crystal; space group; method; calculated minimum direct energy gap [eV]
trigonal Ra2SiO4; P3m1; HSE06; 2.88
monoclinic Tl2CuPS4; C2; HSE06; 2.41
orthorhombic LiMnAs; Pnma; HSE06; 1.68
Li2Si2O5; C2; HSE06; 6.86